Simulation summary

compound & space group & case & expt. & functional & remark & result \\
\hline
Y2GaSi2 & C2/m & - & - & DFT (LDA) & - & density of states within about 0.4 eV of the Fermi level 0.472 states/eV per atom \\
IrRhPt₁₀ & I4/mmm & - & - & vdW-DF3-opt2 & - & density of states within about 0.4 eV of the Fermi level 1.496 states/eV per atom; energy of mixing from RhPt5 and IrPt5 in the P4/mmm structure -2.466 meV/atom \\
TaVRh₂ & P4/mmm & - & - & DFT (r2SCAN) & - & density of states within about 0.4 eV of the Fermi level 0.939 states/eV per atom; highest zone-centre vibration of the computed cell 254.9 cm⁻¹; energy of mixing from VRh and TaRh in the P4/mmm structure -7.939 meV/atom \\
RuGe & Pnma & - & - & DFT (r2SCAN) & - & density of states within about 0.4 eV of the Fermi level 0.744 states/eV per atom; highest zone-centre vibration of the computed cell 272.8 cm⁻¹ \\
LuHfGe₄ & Pm & - & - & BEEF-vdW & - & density of states within about 0.4 eV of the Fermi level 0.311 states/eV per atom \\
Zr3S2Se2Te2 & C2/m & - & - & HSE06+D3(BJ) & - & density of states within about 0.4 eV of the Fermi level 0.140 states/eV per atom \\
FePd₂Pt & Fmmm & - & - & DFT (r2SCAN) & - & density of states within about 0.4 eV of the Fermi level 0.770 states/eV per atom; spin polarisation near the Fermi level -35.08 %; highest zone-centre vibration of the computed cell 224.4 cm⁻¹; largest spin moment on one atom 3.527 μB \\
La₃PSe₂ & C2/m & - & - & HSEsol & - & density of states within about 0.4 eV of the Fermi level 0.365 states/eV per atom \\
MnGa₂ & P6/mmm & - & - & DFT (LDA) & - & density of states within about 0.4 eV of the Fermi level 0.577 states/eV per atom; largest spin moment on one atom 3.805 μB \\
Hf₂Nb₂NiPd & P4mm & - & - & HISS & - & density of states within about 0.4 eV of the Fermi level 0.610 states/eV per atom \\
GeTe₂ & I4/mcm & - & - & sX-LDA & doubtful & density of states within about 0.4 eV of the Fermi level 0.222 states/eV per atom \\
face-centered cubic Pb & - & - & shear modulus 5.5 GPa (fcc), Young's modulus 16 GPa (fcc, 298 K), C11 48.5 GPa (single crystal), C12 39.2 GPa (single crystal, 293 K, ultrasonic), C44 14.4 GPa (fcc, single crystal, 298 K) & DFT-PBEsol & - & density of states within about 0.4 eV of the Fermi level 0.484 states/eV per atom; shear modulus (Hill average) 12.13 GPa; Young's modulus (Hill average) 33.48 GPa; elastic constant C11 54.68 GPa; elastic constant C12 42.78 GPa; elastic constant C44 19.45 GPa \\
Ge₆MoWCo₄ & I4/mmm & - & - & DFT-PBEsol & - & density of states within about 0.4 eV of the Fermi level 0.835 states/eV per atom \\
ordered Ta₀.₇₅Nb₀.₂₅S₂ & R-3m & - & - & DFT (LDA) & - & density of states within about 0.4 eV of the Fermi level 0.475 states/eV per atom \\
4Hb-TaS₂ & - & - & - & vdW-DF3-opt1 & - & density of states within about 0.4 eV of the Fermi level 0.521 states/eV per atom \\
Lu₂InSn₃O₆ & C2/m & -1% biaxial strain in the (010) plane & - & hybrid DFT (HSE06) & - & density of states within about 0.4 eV of the Fermi level 0.112 states/eV per atom; energy relative to the unstrained cell 2.311 meV/atom; mean in-plane stress, positive in tension -2.315 GPa \\